DFT results

When vanadium (V, which isn't a vacancy) on Si's site next to a vacancy of C in 4H-SiC (space group P63mc) (4H polytype, charge +1, spin 1, on the hexagonal site of C and the hexagonal site of Si, about C3v symmetry, nucleus: Si with 4 C at 1.88 to 1.89 Å, 3.28 Å from the atom with the most spin, mean of 3 alike) is calculated with HSE06 (remark: the isotropic part lacks core polarization), the isotropic HFCC of ²⁹Si is -8.71 MHz and the axial spin-dipolar term b of the ²⁹Si A-tensor (A∥ = a_iso + 2b) is -0.78 MHz.